Computed values

Q: What does GGA-PBEsol give for the (10-10) SrAu2AgAl2 surface [P-3m1, #164] (11.5 Å film)?
A: The density of states within about 0.2 eV of the Fermi energy is 0.541 states/eV per atom.

Q: What does DFT-LDA give for a two-dimensional crystal of Pt3PdSe8?
A: The CBM depth below vacuum is 5.0 eV.